First-principles data

| Compound | Symmetry | Theory | Remark | Result |
|---|---|---|---|---|
| GaS₄Y₆ | Cmcm, orthorhombic | r2SCAN+rVV10 | - | calculated electronic band gap 0.00 eV |
| BeGe₂N₄Zn | Pc, monoclinic | a search for surface states (r2SCAN) | may differ on a face or cut of like energy | calculated energy range of the band gap covered by surface states 0.44 eV; calculated energy by which filled surface states extend into the bandgap 0.11 eV; calculated band gap narrowing due to unoccupied surface states 0.33 eV |